Calculated properties

At the rev-vdW-DF2 level, the reaction Hf(CH3)(NH3)Cp2* → Hf(CH3)Cp2* + NH3* on Hf/N-terminated HfN(100) shows a Hf-N bond length in the transition state (breaking bond) of 2.91 Å, a ν‡ (magnitude of the imaginary frequency, fixed slab) of 162 cm^-1, a net charge on the adsorbate at the saddle point (Bader partitioning) of -0.33 e and a ZPE correction to Ea,fwd of 0.03 eV.